compound & symmetry & case & functional & remark & result \\
\hline
Ag5Al4 & I4/mmm & - & PBEsol & - & cell volume per atom 16 Å³/atom \\
NbTaHfC$_3$ & P3m1, No. 156 & point defect V$_\text{Ta}^{0}$ (site 1 of 2), calculated in a cell of 48 atoms & r2SCAN+rVV10 & - & density of electronic states g(E) within roughly 0.4 eV on either side of the Fermi level 0.360 states/eV per atom \\
Al$_2$GaN$_2$P & P3m1, No. 156 & - & r²SCAN & - & density of electronic states g(E) within roughly 0.4 eV on either side of the Fermi level 0.064 states/eV per atom \\
Sc4Hf3ZrN8 & R-3m & P substituting for N (next to 2 Hf, 3 Sc and 1 Zr), 1 in 16 & optB86b-vdW & - & density of electronic states g(E) within roughly 0.4 eV on either side of the Fermi level 0.241 states/eV per atom \\
Pt2CuAl6 & Immm & neutral Al-on-Pt antisite, 36-atom cell, from the pure elements & MACE-MPA-0 (machine-learned potential) & - & ΔE$_f$ 3.0 eV \\
Al$_3$InP$_3$As & Pmm2, No. 25 & point defect P$_\text{In}^{0}$, calculated in a cell of 32 atoms & GW (G₀W₀@r2SCAN) & - & theoretical largest eigenvalue gap in the neighborhood of the Fermi level 0.721 eV \\
SnGe5Si2 & Pmm2 & Pb substituting for Sn, 1 in 4 & HSE06 & - & theoretical largest eigenvalue gap in the neighborhood of the Fermi level 0.477 eV; theoretical highest occupied to lowest unoccupied eigenvalue gap 0.477 eV \\
WMnAl$_2$O$_8$ & Cmmm, No. 65 & - & r²SCAN & - & highest spin magnetic moment among all atomic sites 2.592 Bohr magnetons \\
Ag3O4 & - & (010) film, about 9 Å thick & PBEsol & - & lattice parameter a 3.611 Å; b 5.620 Å; avg. NN distance r$_{NN}$ 2.000 Å; separation of the outermost nuclei along the surface normal 7.829 Å \\
InCaO$_2$Cl(100) surface & C2/m, No. 12 & film thickness 10.8 Å & HSE06 & - & theoretical E$_g$ 3.3 eV \\
Ni$_4$Co$_2$FeMn & P4/mmm, No. 123 & point defect Pt$_\text{Co}$ (next to 4 Mn and 8 Ni), 1 in every 8 substituted & PBEsol & - & density of electronic states g(E) within roughly 0.4 eV on either side of the Fermi level 1.037 states/eV per atom; electron spin polarization in an energy window around E$_F$ -10.67 %; net spin magnetic moment per cell 42.8 Bohr magnetons; highest spin magnetic moment among all atomic sites 2.932 Bohr magnetons \\
PuI3 & Cmcm & sheet, 1 layer & rVV10 & doubtful & WF 5.5 eV \\
HfNAt & Pmmn, No. 59 & two-dimensional crystal, 2-layer slab & r2SCAN+D3(BJ) & - & ionization potential 5.3 eV \\
CaCuPtGe2 & I-4m2 & (100) surface, 8.4 Å film & PBEsol & - & density of electronic states g(E) within roughly 0.2 eV on either side of the Fermi level 0.471 states/eV per atom \\
InHgCuTe$_3$(010) surface & Cm, No. 8 & film thickness 8.9 Å & r²SCAN & - & ionization potential 4.9 eV \\
SnGeSb$_4$Te$_8$ & Pm, No. 6 & point defect V$_\text{Sb}^{0}$ (site 3 of 4), 28-atom simulation cell, with respect to the elemental phases & r²SCAN & doubtful: it includes the strain energy of another functional's geometry & ΔE$_f$ 0.8 eV \\